When FeP<sub>3</sub> (Im-3) is calculated with DFT (r2SCAN), the mass density is 4.19 g/cc, the energy above the convex hull of competing phases is 96 meV per atom, the atomization energy per atom is 3.99 eV per atom and the electronic DOS g(E<sub>F</sub>) is 0.17 per eV per atom.
When LuInO<sub>2</sub> (R3m) is calculated with r²SCAN+rVV10, the V/N is 16.4 A^3/atom.
We ran DFT (r2SCAN) on LiAuF<sub>6</sub> (R-3) and found that its pressure coefficient of the mean refractive index is 27.17 10⁻³ per GPa, its stress-optical constant C<sub>max</sub> is 10.6 per TPa and its largest longitudinal-mode acousto-optic figure of merit is 21.26 10⁻¹⁵ s³/kg.
When Cs2TlAgCl6 (Fm-3m) is calculated with time-dependent LDA, the main EELS peak energy (TDDFT) is 21.9 eV.